First-principles data

Compound & Case & Theory & Remark & per-cell infrared absorption intensity for light polarized normal to the surface [km/mol] \\
\hline
amorphous SiO₂ surface with 4.1 OH groups per nm² & band of the rock of CH3 bonded to N (mixed with the rock of CH3 bonded to C; the lower in wavenumber of 2 such; 4 modes per cell) at the reacting site after the step O-H* + O-Hf(NEtMe)3* → (O)2Hf(NEtMe)2* + HNEtMe (earlier: Hf(NEtMe)4 binds at O-H and loses NEtMe as HNEtMe), cell area 1.5 nm² & PBEsol & not checked against measurements; one small patch, and a learned potential made the glass; the product may have lower forms & 2.2 \\
OH-covered monoclinic HfO₂(-111) (2.3 terminal OH nm⁻², 2.3 bridging OH nm⁻²) & band of the Si-O stretch of O bonded to Hf and Si (mixed with the skeletal bend at Si bonded to three C and O; bend of OH bonded to two Hf; one mode per cell) at the reacting site after the step O-H* + SiMe3Cl → O-SiMe3* + HCl, cell area 1.3 nm² & r²SCAN+rVV10 & not checked against measurements; the product may have lower forms & 170 \\
Si(100)-(2×1):H with one H bonded to each Si of every dimer & band of the rock of CH3 bonded to N (the 2nd highest in wavenumber of 3 such; 2 modes per cell) at the reacting site after the step Si-H* + HfCp(NMe2)3 → Si-Hf(C5H5)(NMe2)2* + HNMe2, cell area 1.2 nm² & rev-vdW-DF2 & not checked against measurements; the product may have lower forms & 2.7 \\
β-phase Si₃N₄ (0001) surface with areal densities of 6.0 NH₂/nm² and 6.0 NH/nm² & band of the rock of NH2 bonded to Mo (one mode per cell) at the reacting site after the step N-MoF5* + NH3 → N-MoF4(NH2)* + HF (earlier: MoF6 binds at N-H and loses F as HF; one surface proton had also moved), cell area 1.5 nm² & rev-vdW-DF2 & not checked against measurements; the product may have lower forms & 9.6 \\
Ge(111), with one H on each top Ge atom & band of the antisymmetric Hf-Cl stretch of Cl bonded to Hf (2 modes per cell) at the reacting site after the step Ge-H* + HfCl4 → Ge-HfCl3* + HCl, 1.2 nm² cell & PBEsol & not checked against measurements; the product may have lower forms & 0.0 \\
hydroxylated α-Al2O3(0001), with 15.3 bridging OH per nm² & band of the antisymmetric deformation of CH3 bonded to Si (6 modes per cell) at the reacting site after the step O-H* + SiMe3Cl → O-SiMe3* + HCl, 1.4 nm² cell & r²SCAN+rVV10 & not checked against measurements; the product may have lower forms & 9.0 \\
4H-SiC(0001) with one Si–OH bond at every outermost Si atom & band of the torsion of CH3 bonded to Si (2 modes per cell) at the reacting site after the step O-H* + SiMe3(NMe2) → O-SiMe3* + HNMe2, cell area 1.0 nm² & PBEsol & not checked against measurements; an idealized termination; the product may have lower forms; less sure, as it couples to atoms that were held & 0.2 \\
bare Ru(0001) & band of the C-H stretch of CH3 bonded to Ru and Si (the 3rd highest in wavenumber of 3 such; one mode per cell) at the reacting site before the step Cl* + SiMe3* → SiMe3Cl (earlier: SiMe3Cl dissociates at its bond to Cl), 1.0 nm² cell & rev-vdW-DF2 & not checked against measurements & 0.1 \\
NH₂/H-terminated AlN(10-10) (one NH₂ on each surface Al, one H on each surface N) & band of the symmetric N-H stretch of weakly hydrogen-bonded NH2 bonded to Al (4 modes per cell) at the reacting site after the step N-H* + MoO2Cl2 → N-MoO2Cl* + HCl, cell area 0.9 nm² & rev-vdW-DF2 & not checked against measurements; the product may have lower forms & 11 \\
hydroxylated wurtzite ZnO(0001), with 5.6 bridging OH per nm² & band of the bend of OH bonded to three Zn (the lower in wavenumber of 2 such; one mode per cell) at the reacting site before the step O-H* + SiMe3(NMe2) → O-SiMe3* + HNMe2, 1.1 nm² cell & PBEsol & not checked against measurements; the slab has an unscreened polarization field; less sure, as it couples to atoms that were held & 0.0 \\